CuBSSe (space group Cc, monoclinic), (010)-oriented surface, 14.4 Å thin film / DFT-PBEsol / computed VBM–CBM gap: 1.10 eV
SrCuAs (space group P63/mmc), (11-20) surface, 8.4 Å film / DFT-HSE06 / computed VBM–CBM gap: 1.14 eV